Formula & Symmetry & Functional & Remark & E$_{mix}$ (ref. TiNb$_5$W$_2$C$_4$ and TiNb$_5$Cr$_2$C$_4$, both Pm) [meV/atom] \\
\hline
WCrNb₅TiC₄ & Pm & DFT (PBE) & doubtful: it includes the strain energy of another functional's geometry & 7.434 \\